Simulation summary

Calculations on orthorhombic Eu2SiO4 (Fddd) with r2SCAN yield a shear modulus of 30 GPa and a Young's modulus of 83 GPa.
With HSE06, we obtain for orthorhombic Rb4N5(N3)Br2 (Amm2) a computed band gap of 4.95 eV.